According to OFR2, neutral antisite Se on the Rh sublattice (Se(Rh)) (6-fold site) in Rh₅PdSe₈ in I4̄m2 (28-atom cell) has a density of states within about 0.4 eV of the Fermi level of 0.515 states/eV per atom.
According to PBEsol, Zr substituting for Hf in ScHf2N3 in P-3m1 (1 in 8) has a density of states within about 0.4 eV of the Fermi level of 0.268 states/eV per atom.
According to r2SCAN, Ca2Mg9La in C2/m has a density of states within about 0.4 eV of the Fermi level of 0.615 states/eV per atom.
At the r2SCAN+SOC level, Sr replacing Ba (Sr(Ba)) (site 2 of 2) in Ba₃Cu₄P₄ in P3̄m1 (1 in 9) shows a density of states within about 0.4 eV of the Fermi level of 0.402 states/eV per atom.